DFT-LDA run on Zn6Ga2AlBN8 [P1] (remark: doubtful: it includes the strain energy of another functional's geometry) finished: formation energy referenced to the Cc phases of Zn3GaAlN4 and Zn3GaBN4 = -1.408 meV/atom